First-principles data

Compound; System; Theory; Remark; Energy barrier of the proposed pathway from the adsorbed reactant [eV]; Apparent barrier along the proposed path, referenced to the gas-phase reactant [eV]
reaction MoO2(acac)2* → MoO2(acac)* + acac* on Mo(111); acac: acetylacetonate; rev-vdW-DF2; "this method missed its lab check; no saddle, as the path falls straight to the products"; 0.10; -6.78